DFT results

With one-shot HSE06 on r2SCAN+rVV10 orbitals and geometries, we obtain for a free-standing (001) film of 6 cation layers cut from monoclinic (P21/c) HfO2 (with 2 × (O added as a peroxide) on each face per 26 Å² cell) (remark: this method missed its lab check; the k-mesh can miss a band edge) an ionization energy from the bulk VBM averaged over both surfaces of 9.64 eV.